We ran HSE06 on Os on Ti's site in tetragonal SrTiO3 (I4/mcm) (charge +3, spin 1/2, about C1 symmetry, nucleus: Ti with 6 O at 1.86 to 2.11 Å, 4.0 Å from the atom with the most spin, mean of 2 alike) (remark: hardly checked against measurements for such a metal; some of the distortion may be the host's own) and found that its ⁴⁷Ti hyperfine matrix eigenvalue with the smallest absolute value is 0.53 MHz, its principal value of A(⁴⁷Ti) with the second-largest magnitude is 0.59 MHz, its largest-magnitude principal value of the ⁴⁷Ti hyperfine tensor is 0.61 MHz and its a_iso^core(⁴⁷Ti) is -0.02 MHz.
When Ti at the Al position adjacent to Hf at the Al position in wurtzite aluminum nitride (charge +1, spin 1/2, about Cs symmetry, nucleus: Ti with 4 N at 1.94 to 2.08 Å, part of the defect and with the most spin) is calculated with HSE06 (remark: transition-metal guests' couplings missed their lab check; much of the isotropic part may be the PAW potential's error; the orbital term is left out, and may be large), the ⁴⁷Ti hyperfine matrix eigenvalue with the smallest absolute value is 14.9 MHz, the principal value of A(⁴⁷Ti) with the second-largest magnitude is 29.5 MHz, the largest-magnitude principal value of the ⁴⁷Ti hyperfine tensor is 65.9 MHz and the a_iso^core(⁴⁷Ti) is 51.7 MHz.
When Al on Hf's site next to Ti on Hf's site in HfZrO4 (Pc) (polar orthorhombic phase, Hf and Zr in alternate (001) planes, charge 0, spin 1/2, about C1 symmetry, nucleus: Ti with 7 O at 1.84 to 2.71 Å, part of the defect, 2.71 Å from the atom with the most spin) is calculated with HSE06 (remark: transition-metal guests' couplings missed their lab check; a lower, rearranged state exists), the ⁴⁷Ti hyperfine matrix eigenvalue with the smallest absolute value is 0.82 MHz, the principal value of A(⁴⁷Ti) with the second-largest magnitude is 1.04 MHz, the largest-magnitude principal value of the ⁴⁷Ti hyperfine tensor is 1.05 MHz and the a_iso^core(⁴⁷Ti) is -0.31 MHz.
We ran HSE06 on Cr at the Ti position in anatase titanium dioxide (I41/amd, no. 141) (charge +1, spin 1/2, about Cs symmetry, nucleus: Ti with 6 O at 1.87 to 2.02 Å, 3.0 Å from the atom with the most spin, mean of 2 alike) (remark: hardly checked against measurements for such a metal) and found that its ⁴⁷Ti hyperfine matrix eigenvalue with the smallest absolute value is -5.88 MHz, its principal value of A(⁴⁷Ti) with the second-largest magnitude is -6.32 MHz, its largest-magnitude principal value of the ⁴⁷Ti hyperfine tensor is -7.87 MHz and its a_iso^core(⁴⁷Ti) is 0.29 MHz.